Within rev-vdW-DF2 on r²SCAN+rVV10 geometries, one Cl2 molecule on suspended monolayer hexagonal BN with a 13-atom hole of the three rings around one B whose 9 rim atoms are each passivated by one H (remark: r2SCAN+rVV10 missed its lab check on the few such cases measured) is found to have an adsorption energy E_ads in the physisorbed state (negative when bound) of -0.290 eV.
one H2 molecule on a freestanding defect-free 1H-MoS2 single layer was studied in r²SCAN+rVV10 (remark: r2SCAN+rVV10 missed its lab check on the few such cases measured), where its adsorption energy E_ads in the physisorbed state (negative when bound) equals -0.034 eV.